Calculations on intermetallic Ni4RuGa5 [P4/mmm, No. 123] with r²SCAN yield a states at the Fermi level per eV per atom of its element (Ni 3d) of 0.55, a states at the Fermi level per eV per atom of its element (Ru 4d) of 0.76, a states at the Fermi level per eV per atom of its element (Ga 4s) of 0.033 and a states at the Fermi level per eV per atom of its element (Ga 4p) of 0.21. With r²SCAN, we obtain for intermetallic Fe4CoNi7 [P-1, No. 2] a states at the Fermi level per eV per atom of its element (Fe 3d) of 0.46, a states at the Fermi level per eV per atom of its element (Co 3d) of 0.63 and a states at the Fermi level per eV per atom of its element (Ni 3d) of 0.52. With r²SCAN, we obtain for intermetallic CuAg4Ga2 [Cmmm, No. 65] a states at the Fermi level per eV per atom of its element (Cu 3d) of 0.074, a states at the Fermi level per eV per atom of its element (Ag 4d) of 0.055, a states at the Fermi level per eV per atom of its element (Ga 4s) of 0.085 and a states at the Fermi level per eV per atom of its element (Ga 4p) of 0.44. With r²SCAN, we obtain for the lutetium thallium carbide Lu2TlC [P63/mmc, No. 194] a states at the Fermi level per eV per atom of its element (Lu 5d) of 0.34, a states at the Fermi level per eV per atom of its element (Lu 4f) of 0.003, a states at the Fermi level per eV per atom of its element (Tl 6s) of 0.028, a states at the Fermi level per eV per atom of its element (Tl 6p) of 0.66 and a states at the Fermi level per eV per atom of its element (C 2p) of 0.066. Calculations on HfPd6Cu2 [C2/m] with r²SCAN yield a states at the Fermi level per eV per atom of its element (Hf 5d) of 0.36, a states at the Fermi level per eV per atom of its element (Pd 4d) of 0.27 and a states at the Fermi level per eV per atom of its element (Cu 3d) of 0.093. With r²SCAN, we obtain for PbNb2F11 [Ibam] a states at the Fermi level per eV per atom of its element (Pb 6s) of 0.002, a states at the Fermi level per eV per atom of its element (Pb 6p) of 0.015, a states at the Fermi level per eV per atom of its element (Nb 4d) of 0.52 and a states at the Fermi level per eV per atom of its element (F 2p) of 0.027. Calculations on the manganese palladium nitride Mn2PdN [R-3m, No. 166] with r²SCAN yield a states at the Fermi level per eV per atom of its element (Mn 3d) of 0.24, a states at the Fermi level per eV per atom of its element (Pd 4d) of 0.22 and a states at the Fermi level per eV per atom of its element (N 2p) of 0.17. With r²SCAN, we obtain for CNTSe (Cu2NiSnSe4) [C2, No. 5] a states at the Fermi level per eV per atom of its element (Cu 3d) of 0.052, a states at the Fermi level per eV per atom of its element (Ni 3d) of 0.39, a states at the Fermi level per eV per atom of its element (Sn 5s) of 0.014, a states at the Fermi level per eV per atom of its element (Sn 5p) of 0.032 and a states at the Fermi level per eV per atom of its element (Se 4p) of 0.067. With r2SCAN+rVV10, we obtain for the iridium vanadium telluride IrVTe4 [Pmn21, No. 31] a states at the Fermi level per eV per atom of its element (Ir 5d) of 0.12, a states at the Fermi level per eV per atom of its element (V 3d) of 0.64, a states at the Fermi level per eV per atom of its element (Te 5s) of 0.007 and a states at the Fermi level per eV per atom of its element (Te 5p) of 0.24. With r²SCAN, we obtain for intermetallic MgPt3In2 [P2/m, No. 10] a states at the Fermi level per eV per atom of its element (Pt 5d) of 0.20, a states at the Fermi level per eV per atom of its element (In 5s) of 0.063 and a states at the Fermi level per eV per atom of its element (In 5p) of 0.27. With r²SCAN, we obtain for Ca4Pd [Ibam] a states at the Fermi level per eV per atom of its element (Ca 3d) of 0.55 and a states at the Fermi level per eV per atom of its element (Pd 4d) of 0.21. With r²SCAN, we obtain for the lanthanum platinum phosphide LaPt2P2 [P4/nmm, No. 129] a states at the Fermi level per eV per atom of its element (La 5d) of 0.21, a states at the Fermi level per eV per atom of its element (La 4f) of 0.063, a states at the Fermi level per eV per atom of its element (Pt 5d) of 0.23 and a states at the Fermi level per eV per atom of its element (P 3p) of 0.22. Calculations on intermetallic TiCo3Zn2 [Cmmm, No. 65] with r²SCAN yield a states at the Fermi level per eV per atom of its element (Ti 3d) of 0.23, a states at the Fermi level per eV per atom of its element (Co 3d) of 0.36 and a states at the Fermi level per eV per atom of its element (Zn 3d) of 0.015. With r²SCAN, we obtain for the americium oxide Am7O12 [R-3, No. 148] a states at the Fermi level per eV per atom of its element (Am 6d) of 0.028, a states at the Fermi level per eV per atom of its element (Am 5f) of 0.81 and a states at the Fermi level per eV per atom of its element (O 2p) of 0.11. With r²SCAN, we obtain for intermetallic HfPdSn [P63mc, No. 186] a states at the Fermi level per eV per atom of its element (Hf 5d) of 0.34, a states at the Fermi level per eV per atom of its element (Pd 4d) of 0.11, a states at the Fermi level per eV per atom of its element (Sn 5s) of 0.003 and a states at the Fermi level per eV per atom of its element (Sn 5p) of 0.091. With r²SCAN, we obtain for intermetallic La3Ni4Zn7 [C2/m, No. 12] a states at the Fermi level per eV per atom of its element (La 5d) of 0.95, a states at the Fermi level per eV per atom of its element (La 4f) of 0.11, a states at the Fermi level per eV per atom of its element (Ni 3d) of 0.46 and a states at the Fermi level per eV per atom of its element (Zn 3d) of 0.009. With r²SCAN, we obtain for the rhodium iridium silicide RhIr2Si2 [P-3m1, No. 164] a states at the Fermi level per eV per atom of its element (Rh 4d) of 0.17, a states at the Fermi level per eV per atom of its element (Ir 5d) of 0.23 and a states at the Fermi level per eV per atom of its element (Si 3p) of 0.078. Calculations on MgPtCuIn [F-43m] with r²SCAN yield a states at the Fermi level per eV per atom of its element (Pt 5d) of 0.22, a states at the Fermi level per eV per atom of its element (Cu 3d) of 0.073, a states at the Fermi level per eV per atom of its element (In 5s) of 0.081 and a states at the Fermi level per eV per atom of its element (In 5p) of 0.45. With r²SCAN, we obtain for the europium palladium silicide EuPdSi [P213, No. 198] a states at the Fermi level per eV per atom of its element (Eu 5d) of 0.20, a states at the Fermi level per eV per atom of its element (Eu 4f) of 0.91, a states at the Fermi level per eV per atom of its element (Pd 4d) of 0.072 and a states at the Fermi level per eV per atom of its element (Si 3p) of 0.19. With r²SCAN, we obtain for intermetallic MgPdCuAl [F-43m, No. 216] a states at the Fermi level per eV per atom of its element (Pd 4d) of 0.18, a states at the Fermi level per eV per atom of its element (Cu 3d) of 0.078 and a states at the Fermi level per eV per atom of its element (Al 3p) of 0.49. Calculations on intermetallic La2ZrCo9 [R-3m, No. 166] with r²SCAN yield a states at the Fermi level per eV per atom of its element (La 5d) of 0.41, a states at the Fermi level per eV per atom of its element (La 4f) of 0.11, a states at the Fermi level per eV per atom of its element (Zr 4d) of 0.66 and a states at the Fermi level per eV per atom of its element (Co 3d) of 0.94. Calculations on the neodymium iron germanide NdFe2Ge2 [I4/mmm, No. 139] with r²SCAN yield a states at the Fermi level per eV per atom of its element (Nd 5d) of 0.37, a states at the Fermi level per eV per atom of its element (Fe 3d) of 0.64, a states at the Fermi level per eV per atom of its element (Ge 4s) of 0.015 and a states at the Fermi level per eV per atom of its element (Ge 4p) of 0.16. With r²SCAN, we obtain for LiLaGe [P-62m] a states at the Fermi level per eV per atom of its element (La 5d) of 0.023, a states at the Fermi level per eV per atom of its element (La 4f) of 0.004, a states at the Fermi level per eV per atom of its element (Ge 4s) of 0.00 and a states at the Fermi level per eV per atom of its element (Ge 4p) of 0.021. Calculations on YPdPt [Cmcm] with r²SCAN yield a states at the Fermi level per eV per atom of its element (Y 4d) of 0.33, a states at the Fermi level per eV per atom of its element (Pd 4d) of 0.083 and a states at the Fermi level per eV per atom of its element (Pt 5d) of 0.14.